Simulation summary

PBE+D3(BJ) predicts that the neutral Pb vacancy in cubic SrCa3Pb12 [Im-3m] (32-atom supercell, elemental reference states) (remark: doubtful: it includes the strain energy of another functional's geometry) has a formation energy of 1.29 eV. r²SCAN+rVV10 predicts that hexagonal ZrMoS4 [P-6m2] has a density of states within about 0.4 eV of the Fermi level of 0.154 states/eV per atom. HSE06 predicts that Ir substituting for Pd in CaPdBr6 [R-3] (1 in 4) has a calculated gap between filled and empty levels of 0.900 eV, a net spin moment of the cell of 1 μB and a largest spin moment on one atom of 0.609 μB. PBE predicts that the (11-20) surface of Mg2AsI [R3m] (6.6 Å film) (remark: doubtful: the cell's symmetry or starting geometry may have kept it from a lower structure) has a calculated band gap of 1.37 eV.